Compound; Space group; Case; Functional; Remark; Result
pre-reaction complex of the gas-phase ligand exchange SnCl2 + SiH2I2 → SnClI + SiH2ClI; -; singlet state; ωB97X-D3(BJ); -; "r(Sn–Cl) of the scissile bond 2.40 angstrom; Mayer bond index of the Sn-Cl bond that the reaction cleaves 0.87; r(Si–I) of the scissile bond 2.46 angstrom; Mayer bond index of the Si-I bond that the reaction cleaves 1.00; Sn–I separation for the bond created by the reaction 3.07 angstrom; Sn-I MBO (bond formed on reaction) 0.38"
amorphous Ga-Zn oxide (Ga:Zn = 5:1); -; "O atom (bonded to 2 Ga and 1 Zn; 3.17 Å from the defect) at an O vacancy (charge 0; the missing O was bonded to 2 Ga and 1 Zn; nearest metals Ga at 1.3 Å, Zn at 1.8 Å, Ga at 2.4 Å, Ga at 2.9 Å and Zn at 3.5 Å)"; HSE06 on r2SCAN geometries; "such values missed their lab check; a learned potential made the glass"; ¹⁷O quadrupolar coupling constant C_Q 4.93 MHz
solid Fe2(C4H8Se2)(CO)6 (C4H8Se2 has SMILES CC(C[Se-])C[Se-]); -; molecular solid, space group: Pnma, formula units per primitive cell: 4; rev-vdW-DF2; -; "ρ 2.202 g/cm^3; lattice constant along the shortest cell axis 8.758 angstrom; intermediate lattice parameter 9.891 angstrom; largest lattice constant 17.193 angstrom; frequency of the lowest optical mode at the Γ point 10 1/cm"
HBr adsorbed on fluorinated anatase TiO2(001) with 4.7 terminal F per nm²; -; non-dissociative adsorption, θ = 0.78 nm⁻²; r2SCAN+rVV10; "not checked against measurements; the real surface's reconstruction is left out"; ΔE_ads (negative means binding) -0.46 eV
bixbyite yttrium(III) oxide; -; Ge–Ge defect pair (Ge_Y–Ge_Y), lowest formation energy configuration for each q; HSE06; not checked against measurements; "minimum principal component of the elastic dipole tensor for q = 0 (positive = expansive) -8.0 eV; intermediate eigenvalue of the elastic dipole tensor in charge state 0 (positive for lattice expansion) -4.0 eV; largest eigenvalue of the defect force-dipole tensor at charge 0 (positive when the defect expands the lattice) -2.0 eV"
O vacancy near the interface of SiO2 on Si3N4 (model 2); -; 5.4 Å deep in the a-SiO2 layer measured from interface 1, bonded to 2 Si; HSE06; "one site in one model; shallow levels aren't counted; its rebonding leaves an atom further out short of a bond"; "lowest-formation-energy charge state with the Fermi level at the valence band edge of amorphous Si3N4 2 e; most stable charge state when EF lies at the CBM of a-Si3N4 0.00 e"
SiH2 adsorbed on Ir(100); -; -; rev-vdW-DF2; -; "sum of net atomic Bader charges over the adsorbate 0.74 e; Δφ on adsorption at 1.19 nm² per adsorbate -0.15 eV; largest harmonic frequency of the adsorbed species 2120 1/cm"
bare Mo(110); -; ordered monolayer of the carboxylic acid C8H8O2 (R-COOH → RCOO* + ½ H2, R = benzyl), 4.77 molecules per nm², 2 per cell; optB88-vdW on rev-vdW-DF2 geometries; "not checked against measurements; noisy by about 0.05 eV"; surface work function prior to functionalisation 4.84 eV
amorphous In-Ga-O with In:Ga = 1:2; -; "Ga atom (bonded to 5 O; 3.72 Å from the defect) at an O vacancy holding one H (charge -1; as H on metal; the missing O was bonded to 2 In and 2 Ga; nearest metals In at 1.8 Å, Ga at 2.0 Å, In at 2.1 Å, Ga at 2.5 Å and Ga at 3.7 Å)"; HSE06 on r2SCAN geometries; "such values missed their lab check; a learned potential made the glass; metals trap two of the electrons, and in HSE06 such forms are almost never as stable as charge +1"; NQCC C_Q for Ga-71 -16.2 MHz
hydroxylated α-Al2O3(0001), with 15.3 bridging OH per nm²; -; "band of the bend of OH bonded to two Al (mixed with the bend of OH bonded to two Al and Mo; the highest in wavenumber of 7 such; one mode per cell) at the reacting site before the step O-H* + (O)2MoF4* → (O)3MoF3* + HF (earlier: MoF6 binds at O-H and loses F as HF, then the grafted group loses F as HF to another O-H), 1.4 nm² cell"; PBEsol; such values missed their lab check in r2SCAN+rVV10; vibrational frequency in the harmonic approximation 1054 1/cm
HfN; Fm-3m; in tension along [110], other stresses relaxed; r²SCAN; -; "volumetric strain at a tensile strain of 1% 0.4 %; volumetric strain at a tensile strain of 2.5% 1.1 %; volumetric strain at a tensile strain of 5% 2.2 %; volumetric strain at a tensile strain of 7.5% 3.4 %; volumetric strain at a tensile strain of 10% 4.7 %; volumetric strain at a tensile strain of 12.5% 6.0 %"
bare Ru(10-10); -; ordered monolayer of the carboxylic acid C9H18O2 (R-COOH → RCOO* + ½ H2, R = octyl), 4.36 molecules per nm², 1 per cell; rev-vdW-DF2; "this kind of calculation missed its lab check; such changes were mostly too negative"; work-function modification Δϕ due to the coating -1.41 eV